ZB InP, v_In–Si_In, charge -1, C1 symmetry, local vibrational mode: the 6th highest of 7, in a phonon gap by DFT (r2SCAN) -> mode kinetic energy fraction on the defect Si 0.29, fraction of the mode's kinetic energy on a P atom 2.34 Å from the defect's Si atom (larger fraction of 2 such atoms) 0.23, squared amplitude of the normalized mass-weighted eigenvector on a P atom 2.32 Å from the defect Si 0.10, squared amplitude of the normalized mass-weighted eigenvector on a P atom 2.25 Å from the defect Si 0.05, lower of the kinetic energy distribution (KED) fractions for the 2 phosphorus atoms 2.34 Å from the defect's silicon 0.04, fractional contribution to the mode kinetic energy from an In atom in the neighbourhood of the defect 0.03
OH on bare TiO2 anatase (001), coverage 0.78 × 10¹⁴ cm⁻², molecular state by r²SCAN+rVV10 (remark: the real surface's reconstruction is left out; the surface is metastable, as it has a lower form; a bond of the surface opens) -> energy cost of deforming the surface to its adsorbed geometry 2.97 eV, deformation energy of the adsorbate 0.06 eV, ΔE_int of the deformed adsorbate and slab -5.46 eV, ΔEc,nl on adsorption (nonlocal dispersion term) -0.06 eV, ΔZPE_ads 0.12 eV, largest harmonic wavenumber of the adsorbed species 2574 cm^-1
the reaction Ni(CH2CHCH2)(Cp)* → Ni(cyclo[CCHCHCHCH])(CH2CHCH2)* + H* on Al/Ni-terminated NiAl(110) precovered with 12.8 Al per nm², 0.94 nm² cell by harmonic transition-state theory on rev-vdW-DF2 (remark: this method missed its lab check on clean surfaces' barriers; the surface itself rearranges; a lower path, on which other bonds change too, may exist) -> log10(kf/s⁻¹) at 200 °C -8.9, log10(kf/s⁻¹) at 300 °C -5.2, log10(kf/s⁻¹) at 400 °C -2.5, log₁₀ of the surface reaction probability per collision from the gas phase at 300 °C -5.8
C-type Y2O3, Zr_Y–Ca_Y, charge -1, spin 1/2, on the Y site with 6 O at a mean 2.28 Å and the Y site with 6 O at a mean 2.28 Å, about C1 symmetry, nucleus: Ca with 6 O at 2.35 to 2.44 Å, part of the defect, 3.57 Å from the atom with the most spin by hybrid DFT (HSE06) (remark: the isotropic part lacks core polarization) -> smallest-magnitude principal value of the ⁴³Ca hyperfine tensor -0.39 MHz, principal ⁴³Ca hyperfine coupling of middle magnitude -0.40 MHz, ⁴³Ca principal hyperfine constant A3 (largest in magnitude) -0.52 MHz